r2SCAN+D3(BJ)-ATM predicts that Ta substituting for Ga (site 2 of 2) in monoclinic Ga2S3 (space group Cc) (1 in 12) has a total spin magnetic moment of the cell of 2 Bohr magnetons and a maximum site-projected spin moment of 0.908 Bohr magnetons.